| formula | symmetry | case | theory | V/N [Å3/atom] |
|---|---|---|---|---|
| SrBaAsI | R3m, No. 160 | (11-20) in-plane biaxial strain of +0.8% | HSE | 40 |
| Cu3Pt | P63/mmc, No. 194 | - | PET-OMAD-S (machine-learned potential) | 12 |